DFT results

r²SCAN+rVV10 run on triclinic C17H15ClO in P-1 finished: energy above hull = 170 meV/atom, cohesive energy = 5.09 eV/atom, density = 1.41 g/cm³
DFT (r2SCAN) run on monoclinic Ni3Pt2Ta2 in C2/m finished: nearest neighbours (Ni–Ni) = 2.50 Å, nearest neighbours (Ta–Ni) = 2.50 Å, nearest neighbours (Ni–Pt) = 2.66 Å